First-principles data

Task: estimate the r2SCAN+rVV10 result for the (110) surface of GaAlSb2 (I-42d).
Answer: specific surface energy 0.7 J m-2